Calculated properties

Nb(1 1 0) surface, slab thickness = 11.7 Å
functional: PBE
density of states within about 0.2 eV of the Fermi level: 1.433 states/eV per atom